With HSE, we obtain for ScPS2 [Cm] a formation energy per atom of -1.3 eV/atom. Calculations on hexagonal K$_3$Sb with HSE yield a calculated E$_{gap}$ of 0.9 eV. In experiments on it, the band gap is 1.1 eV (α). With r²SCAN, we obtain for In$_2$AsN [P4/mmm] a V/N of 18 Å^3/atom. With r²SCAN, we obtain for ordered Mg$_{0.25}$Zn$_{0.75}$Se$_{0.75}$Te$_{0.25}$ [P3m1] a lattice constant a of 4.134 Å, a cell length c of 13.56 Å, a crystallographic density D$_x$ of 4.840 g/cm3 and a mean nearest-neighbor separation of 2.497 Å.